Computed values

With r²SCAN+D4, we obtain for C$_{18}$H$_4$Cl$_4$As$_4$S$_4$ (No. 2) ([001] axis strained uniaxially by +3%) a ΔE vs. the undeformed cell of 1.550 meV per atom and an applied uniaxial stress (σ > 0 for tension) of 1.089 GPa.
With DFT (r2SCAN), we obtain for Zn$_2$CdO$_3$ (No. 156) (biaxially strained by +0.75% in the (10$\bar{1}$0) plane) a ΔE vs. the undeformed cell of 0.729 meV per atom and an average in-plane stress (tensile positive) of 1.205 GPa.
With SevenNet-0 (machine-learned potential), we obtain for Hf3Ni3Ge2Si (P-62m) (+3.6% biaxial strain in the (10-10) plane) a ΔE vs. the undeformed cell of 21.55 meV per atom and an average in-plane stress (tensile positive) of 6.357 GPa.
With DFT (r2SCAN), we obtain for β-dimagnesium silicide ([111] axis strained uniaxially by +0.8%) a ΔE vs. the undeformed cell of 0.492 meV per atom and an applied uniaxial stress (σ > 0 for tension) of 0.930 GPa.
With DFT (PBEsol), we obtain for HgPb$_5$Se$_6$ (No. 12) (biaxially strained by -1.5% in the (001) plane) a ΔE vs. the undeformed cell of 2.515 meV per atom and an average in-plane stress (tensile positive) of -0.971 GPa.
With DFT (r2SCAN), we obtain for IrCoV$_2$Si$_2$ (No. 115) ([110] axis strained uniaxially by +1%) a ΔE vs. the undeformed cell of 0.908 meV per atom and an applied uniaxial stress (σ > 0 for tension) of 2.076 GPa.
Calculations on Si3As4 (P-43m) (-4.5% uniaxial strain along [111], other dimensions held) with DFT (PBEsol) yield a ΔE vs. the undeformed cell of 19.61 meV per atom and an applied uniaxial stress (σ > 0 for tension) of -6.812 GPa.
With MACE-MPA-0 (machine-learned potential), we obtain for FeLuSr$_2$O$_6$ (No. 225) (biaxially strained by -2% in the (001) plane) (remark: not the ground state) a ΔE vs. the undeformed cell of 8.416 meV per atom and an average in-plane stress (tensile positive) of -5.318 GPa.
With MACE-MPA-0 (machine-learned potential), we obtain for AuKPSe$_3$ (No. 12) ([100] axis strained uniaxially by -1.2%) a ΔE vs. the undeformed cell of 0.252 meV per atom and an applied uniaxial stress (σ > 0 for tension) of -0.240 GPa.
Calculations on Sn$_6$Au$_3$Pd (No. 156) (biaxially strained by -0.8% in the (0001) plane) with DFT (PBEsol) yield a ΔE vs. the undeformed cell of 1.370 meV per atom and an average in-plane stress (tensile positive) of -0.977 GPa.
With DFT (r2SCAN), we obtain for ordered Sn$_{0.5}$Ge$_{0.5}$Se (No. 166) (+3% strain along [11$\bar{2}$0], no Poisson relaxation) a ΔE vs. the undeformed cell of 6.542 meV per atom and an applied uniaxial stress (σ > 0 for tension) of 2.882 GPa.
With DFT (PBEsol), we obtain for Mo$_{15}$Ta (No. 221) (biaxially strained by +1.5% in the (001) plane, cell otherwise fixed) (remark: doubtful) a ΔE vs. the undeformed cell of 13.68 meV per atom.
Calculations on zincblende Si$_{0.5}$Ge$_{0.5}$ (No. 216) ([001] axis strained uniaxially by -2.4%) with DFT (r2SCAN) yield a ΔE vs. the undeformed cell of 4.635 meV per atom and an applied uniaxial stress (σ > 0 for tension) of -2.852 GPa.
With DFT (PBEsol), we obtain for Ga2AlAs3 (I-4m2) (+2.4% biaxial strain in the (001) plane) a ΔE vs. the undeformed cell of 8.444 meV per atom and an average in-plane stress (tensile positive) of 2.468 GPa.
Calculations on Fe2Ru9Cu (P4/mmm) (-0.75% biaxial strain in the (001) plane) with MACE-MPA-0 (machine-learned potential) yield a ΔE vs. the undeformed cell of 1.821 meV per atom and an average in-plane stress (tensile positive) of -2.945 GPa.
With DFT (PBEsol), we obtain for Ba5SnS6 (C2/m) (+3% biaxial strain in the (100) plane, other dimensions held) (remark: doubtful: two programs disagree under PBEsol) a ΔE vs. the undeformed cell of 16.80 meV per atom.
With CHGNet 0.3.0 (machine-learned potential), we obtain for C40 vanadium disilicide (biaxially strained by +0.5% in the (11$\bar{2}$0) plane) a ΔE vs. the undeformed cell of 0.298 meV per atom and an average in-plane stress (tensile positive) of 0.796 GPa.
Calculations on Al$_2$InAs$_3$ (No. 44) ([001] axis strained uniaxially by -1%) with GFN1-xTB (tight binding) yield a ΔE vs. the undeformed cell of 0.228 meV per atom and an applied uniaxial stress (σ > 0 for tension) of -0.307 GPa.
Calculations on RbSeO$_2$F (No. 11) (biaxially strained by -0.8% in the (001) plane) with DFT (r2SCAN) yield a ΔE vs. the undeformed cell of 0.688 meV per atom and an average in-plane stress (tensile positive) of -0.443 GPa.
Calculations on TiCr$_2$AlC$_2$ (chromium titanium aluminium carbide) (No. 194) ([0001] axis strained uniaxially by -2%) with MACE-MPA-0 (machine-learned potential) yield a ΔE vs. the undeformed cell of 3.264 meV per atom and an applied uniaxial stress (σ > 0 for tension) of -4.921 GPa.
Calculations on Ga6NP5 (P3m1) (+1% biaxial strain in the (0001) plane, other dimensions held) with DFT (r2SCAN) yield a ΔE vs. the undeformed cell of 2.622 meV per atom and an average in-plane stress (tensile positive) of 2.227 GPa.
With DFT (r2SCAN), we obtain for Sn (Cmcm) (+3% biaxial strain in the (001) plane) a ΔE vs. the undeformed cell of 17.40 meV per atom, an average in-plane stress (tensile positive) of 2.300 GPa and a density of states within about 0.4 eV of the Fermi energy of 0.100 states/eV per atom.
Calculations on ordered In$_{0.75}$Ga$_{0.25}$As (No. 38) (biaxially strained by +4.5% in the (001) plane) with PET-MAD-S 1.6 (machine-learned potential) yield a ΔE vs. the undeformed cell of 30.68 meV per atom and an average in-plane stress (tensile positive) of 3.748 GPa.
Calculations on graphite (carbon) (No. 194) ([11$\bar{2}$0], [0001] shear strain component = +4.5%) with vdW-DF3-opt2 yield a ΔE vs. the undeformed cell of 0.315 meV per atom and a shearing stress (τ) of 0.256 GPa.